DFT results

monoclinic Ba-Rh-Ag compound Ba₈RhAg₂ (C2/m) | r2SCAN+rVV10 | net magnetic moment μ: 0.1 μ_B/atom
LaMnGe3 (I4mm) | r2SCAN | net magnetic moment μ: 0.0 μ_B/atom
monoclinic Ce(OH)₂F (P2₁/m) | r2SCAN+U | net magnetic moment μ: 0.0 μ_B/atom
orthorhombic zirconium iron silicide (ZrFeSi₂) (Cmce) | r2SCAN | net magnetic moment μ: 0.0 μ_B/atom
K2ScNp3O12 (R-3m) | r2SCAN | net magnetic moment μ: 0.0 μ_B/atom
Ti5Ta2FeCo2 (P4/mbm) | r2SCAN | net magnetic moment μ: 0.0 μ_B/atom
monoclinic Na₂VOF₄ (C2/c) | r2SCAN+U | net magnetic moment μ: 0.1 μ_B/atom
tetragonal Ti-V-Fe compound TiV₃Fe₄ (P4/mmm) | r2SCAN | net magnetic moment μ: 0.4 μ_B/atom